formula & space group & system & theory & result \\
\hline
monoclinic Sn₉Ge₃Si₈ & C2 & +2% uniaxial deformation along [001], cell otherwise fixed & PBEsol & elastic strain energy 2.841 meV atom⁻¹; tension-positive uniaxial stress 1.858 GPa \\
FeTi2Ga2 & P4/mbm & +3% biaxial strain in the (001) plane & PET-OMat-S (machine-learned potential) & elastic strain energy 13.89 meV atom⁻¹; average of the two in-plane principal stresses (tension taken as positive) 4.783 GPa \\
8H-silicon carbide & P6₃mc & [112̄0], [11̄00] shear strain component = +1.8% & GFN1-xTB (tight binding) & elastic strain energy 1.561 meV atom⁻¹; shearing stress (τ) 2.462 GPa \\
monoclinic HfZrTiNi₄As₃P & Pm & +2% equibiaxial strain in (001), other strain components zero & PBEsol & elastic strain energy 11.57 meV atom⁻¹; average of the two in-plane principal stresses (tension taken as positive) 6.338 GPa \\
monoclinic Ag₃InP₂O₈ & C2/m & +3% equibiaxial strain in (001), other strain components zero & r2SCAN & elastic strain energy 13.46 meV atom⁻¹; average of the two in-plane principal stresses (tension taken as positive) 5.852 GPa \\
ZrPtSi & Pnma & +1.2% uniaxial strain along [100] & MACE-MPA-0 (machine-learned potential) & elastic strain energy 1.426 meV atom⁻¹; tension-positive uniaxial stress 2.291 GPa \\
beta-WB & Cmcm & +1.2% biaxial strain in the (001) plane & PET-OMAD-S (machine-learned potential) & elastic strain energy 4.086 meV atom⁻¹; average of the two in-plane principal stresses (tension taken as positive) 5.066 GPa \\
hexagonal FeCo₄Pt intermetallic & P6/mmm & [0001], [112̄0] shear strain component = +1.5% & EAM (force field) & elastic strain energy 0.264 meV atom⁻¹; shearing stress (τ) 0.486 GPa \\